Within r²SCAN, bismuth at the Σ7 (321)[-111] symmetric tilt grain boundary in fcc copper (1 solute atom per 0.96 nm²) (remark: not checked against measurements) is found to have a free-surface segregation energy from a substitutional site in bulk Cu (negative if bound) (solute left where the cleavage finds it) of -2.67 eV. Hf at the coincidence interface of Cu(111) with Al-terminated α-Al2O3(0001) (one solute atom per 0.72 nm², matched at 13:4 surface cells, rotated by 13.9°, Al2O3 strained by -4.2% and -4.2%) was studied in r²SCAN (remark: not checked against measurements; an idealized interface, with no sites tried inside the Al2O3; the cell's two interfaces act on each other across the thin layer; the fracture surfaces are metastable), where its free-surface segregation energy from a substitutional site in bulk Cu (negative if bound) (solute on the Cu fracture surface) equals -0.88 eV. Within r²SCAN, Te solute atom at a CSL interface of Cu(111) and Ru(0001) (0.72 nm² of interface per solute atom, supercell with 13:12 surface cells, rotation angle 16.1°, in-plane strains in Ru of -2.7% and -2.7%) (remark: not checked against measurements; an idealized interface, with no sites tried inside the Ru; the conductor would break within itself first) is found to have a free-surface segregation energy from a substitutional site in bulk Cu (negative if bound) (solute on the Cu fracture surface) of -2.78 eV. Within r²SCAN, Ag at the coincidence interface of Cu(111) with W(110) (one solute atom per 1.11 nm², matched at 10:8 surface cells, rotated by 5.3°, W strained by -0.3% and -2.3%) (remark: not checked against measurements; an idealized interface, with no sites tried inside the W; the conductor would break within itself first) is found to have a free-surface segregation energy from a substitutional site in bulk Cu (negative if bound) (solute on the W fracture surface) of -0.62 eV. Within r2SCAN+rVV10, Ru at the coincidence interface of Cu(111) with two sheets of 2H-MoS2 (interfacial solute density of one atom per 1.04 nm², 19:12 surface cells in coincidence at 6.6°, MoS2 side strained by -0.2% and -0.2%) (remark: not checked against measurements; an idealized interface, with no sites tried inside the MoS2; includes a transfer of charge that parted faces wouldn't have) is found to have a free-surface segregation energy from a substitutional site in bulk Cu (negative if bound) (solute on the MoS2 fracture surface) of 2.83 eV. Si at the Cu/rock-salt TaN coincidence interface (Cu(111) ∥ TaN(111), Ta-terminated) (interfacial solute density of one atom per 0.72 nm², 13:9 surface cells in coincidence at 13.9°, TaN side strained by -2.3% and -2.3%) was studied in r²SCAN (remark: not checked against measurements; an idealized interface, with no sites tried inside the TaN; the partner has distorted; the conductor would break within itself first), where its free-surface segregation energy from a substitutional site in bulk Cu (negative if bound) (solute on the Cu fracture surface) equals -0.43 eV. Zr at the coherent interface of Cu(111) with two sheets of h-BN (one solute atom per 0.66 nm², matched at 1:1 surface cells, rotated by 0°, BN strained by 0.7% and 0.7%) was studied in r2SCAN+rVV10 (remark: not checked against measurements; an idealized interface, with no sites tried inside the BN; includes a transfer of charge that parted faces wouldn't have), where its free-surface segregation energy from a substitutional site in bulk Cu (negative if bound) (solute on the BN fracture surface) equals 4.29 eV. Sb at the Cu(111)/Ta2N(0001) coincidence interface (trigonal Ta2N, Ta-terminated) (interfacial solute density of one atom per 0.72 nm², 13:9 surface cells in coincidence at 13.9°, Ta2N side strained by -1.2% and -1.2%) was studied in r²SCAN (remark: not checked against measurements; an idealized interface, with no sites tried inside the Ta2N; the conductor would break within itself first), where its free-surface segregation energy from a substitutional site in bulk Cu (negative if bound) (solute on the Ta2N fracture surface) equals -2.85 eV.